First-principles data

Compound, Space group, Functional, Volume [Å³ per atom]
O4RuW, "P-421m, tetragonal", PET-OMat-S (machine-learned potential), 11.3
LaP2Pd2, "Fmmm, orthorhombic", LDA, 16.8